Crystal	Method	Log10 of the contact resistivity in Ω cm²
P for Si in plane 3 (site 2, with 2 Ge and 2 Si as neighbours) at a contact of amorphous Ti0.50(Si,Ge)0.50 on Si0.5Ge0.5, sample 12	a tunnelling model on HSE06 with spin–orbit coupling	-9.35